Calculations on BeCa₂O₃ (space group Imm2) with r2SCAN yield a ρ of 3.298 g/cm³, a nearest-neighbor distance averaged over all atoms of 1.924 Å, a cell parameter a of 3.545 Å, a b-axis lattice constant of 11.76 Å, a unit cell dimension c of 3.313 Å and an average of the 4 shortest interatomic distances from the Ca site of 2.318 Å.